Calculated properties

At the r²SCAN level, a free-standing 0.68 nm thick (110) film of WSi2 (I4/mmm) (3 atomic layers, with 5.6 O atoms/nm² adsorbed in an ordered layer on the top face) shows an adsorption height of O relative to the highest film atom of 1.10 Å, a shortest O–Si adsorbate–substrate distance of 1.84 Å and a shortest O–W adsorbate–substrate distance of 2.12 Å.